SCAN+rVV10 gives a (010)-oriented wolframite-type indium niobate surface (17.4 Å thick film) an electron affinity of 3.53 eV.
PET-OMat-S (machine-learned potential) predicts that ordered ScSi₁.₅Ge₁.₅ (space group C2/m) has a bulk modulus B0 of 82 GPa.
r²SCAN+rVV10 gives a (11-20)-oriented Co₂AgAl surface (space group P3m1) (5.4 Å thick film) (remark: doubtful: it includes the strain energy of another functional's geometry) a surface energy of 1.70 J m⁻².
BEEF-vdW gives a (110)-oriented Ni₃Fe surface (space group P4/mmm) (7.0 Å thick film) (remark: doubtful: it includes the strain energy of another functional's geometry) a surface energy of 2.21 J m⁻².
MS0 gives a two-dimensional (2D) nanosheet of HfTaNb₂S₈ (space group C2/m) (2-layer stack) a computed VBM–CBM gap of 0.00 eV.
r²SCAN+D3(BJ) gives As substituting for Se in BeAg2GeSe4 (space group I-4) (1 in 16) an energy of substitution of 1.44 eV.
WC predicts that a (010) thin film of CaAuZn₂ (thickness ≈ 10 Å, indices referred to the ordered cell, Mg substituted for the outermost Ca) has a workfunction of 3.13 eV.
rVV10 gives Cl_Se in germanium diselenide (space group C2/m) (1 out of 24) an energy of substitution of -0.33 eV.
PET-OMat-S (machine-learned potential) gives KLiMnCl₆ (space group P312) an enthalpy of formation of -1.52 eV/atom.
HSE06 predicts that a neutral Te vacancy (site 5 of 5) in Zn8Se3Te5 (space group Cm) (32-atom cell, from the pure elements) (remark: doubtful: it includes the strain energy of another functional's geometry) has an energy of formation of 3.14 eV.
PET-OMat-S (machine-learned potential) predicts that Hf_Zr in Zr₂Ir₃PtSi₄ (space group C222) (1 out of 6) has an energy of substitution of 0.37 eV.
r2SCAN predicts that Sc5AsTe5 (space group C2/m) has a near-Fermi-level density of states (DOS, window half-width ≈ 0.4 eV) of 0.407 states/eV per atom.
OFR2 predicts that V_Pd× (next to 8 Pd, 2 W and 2 Zn) in WPd₆Zn (space group P4/mmm) (supercell of 32 atoms) has a near-Fermi-level density of states (DOS, window half-width ≈ 0.4 eV) of 0.503 states/eV per atom.
PBEsol predicts that a neutral In vacancy (site 2 of 2) in In2GaAl3N6 (space group Pm) (24-atom cell, from the pure elements) has an energy of formation of 6.01 eV.
r2SCAN predicts that Na₂AgAsS₄ (space group Pmn2₁) has a density of 2.983 g/cm^3, a ⟨dNN⟩ of 2.354 angstrom, a length of lattice vector a of 7.866 angstrom, a b lattice parameter of 7.444 angstrom, a unit-cell edge length c of 6.787 angstrom and an average distance d_avg from Ag to the 4 nearest atoms of 2.575 angstrom.
PBEsol predicts that PdCoGe (space group P-62m) (remark: not the ground state) has a near-Fermi-level density of states (DOS, window half-width ≈ 0.4 eV) of 1.083 states/eV per atom, a spin polarization near the Fermi level of -57.06 % and a highest spin magnetic moment among all atomic sites of 1.009 μ_B.